1. MoWS2Te2 (P3m1), 1 + 1 superlattice: PBE+D3(BJ) highest zone-centre vibration of the computed cell 414.0 cm⁻¹
2. CuAgIn$_5$Sn (P4mm), superlattice with 1/1 periodicity: PET-MAD-S 1.6 (machine-learned potential) highest zone-centre vibration of the computed cell 132.2 cm⁻¹
3. Mo2S2TeSe (P3m1), 1 + 1 superlattice: PBE+D3(BJ) highest zone-centre vibration of the computed cell 428.1 cm⁻¹
4. rutile hafnium dioxide (P4$_2$/mnm): GGA-PBEsol highest zone-centre vibration of the computed cell 798.8 cm⁻¹
5. SrCaScReO$_6$ (F-43m), superlattice with 1/1 periodicity: SevenNet-l3i5 (machine-learned potential) highest zone-centre vibration of the computed cell 810.7 cm⁻¹
6. Mo$_2$NiAg (Pmm2): EAM (force field) highest zone-centre vibration of the computed cell 204.0 cm⁻¹
7. ordered Pt$_3$Sb$_{0.5}$As$_{0.5}$ (I4mm), superlattice with 1/1 periodicity: PET-OMat-S (machine-learned potential) highest zone-centre vibration of the computed cell 169.7 cm⁻¹
8. CsLaHf2O6 (Amm2): MACE-MPA-0+D3(BJ) (machine-learned potential) highest zone-centre vibration of the computed cell 744.2 cm⁻¹
9. Pd2SnPtTe4 (Pm), 1 + 1 superlattice: PET-OMAD-S (machine-learned potential) highest zone-centre vibration of the computed cell 193.8 cm⁻¹
10. ordered Cs$_{0.5}$Rb$_{0.5}$CuS$_2$ (Amm2), superlattice with 1/1 periodicity: PET-OMAD-S (machine-learned potential) highest zone-centre vibration of the computed cell 392.4 cm⁻¹
11. Ni$_7$Sn$_2$Si$_2$ (P3m1), superlattice with 2/2 periodicity: MACE-MPA-0 (machine-learned potential) highest zone-centre vibration of the computed cell 370.2 cm⁻¹
12. Li2Al2P2IBr (P3m1), 1 + 1 superlattice: MACE-MPA-0 (machine-learned potential) highest zone-centre vibration of the computed cell 455.7 cm⁻¹
13. ordered In$_{0.5}$Ga$_{0.5}$Sb (P3m1), superlattice with 1/1 periodicity: GGA-PBEsol highest zone-centre vibration of the computed cell 206.6 cm⁻¹
14. CrSiMo$_2$N$_4$ (P-6m2), superlattice with 1/1 periodicity: SevenNet-0 (machine-learned potential) highest zone-centre vibration of the computed cell 743.4 cm⁻¹